Formula  Space group  Theory  σ_abs/V for a small spherical nanoparticle in water at λ = 400–700 nm [μm²/μm³]  σ_abs/V for a small spherical nanoparticle in water at λ = 700–1350 nm [μm²/μm³]
Nb₆IrGa  Pm3̄  r²SCAN  10  2.6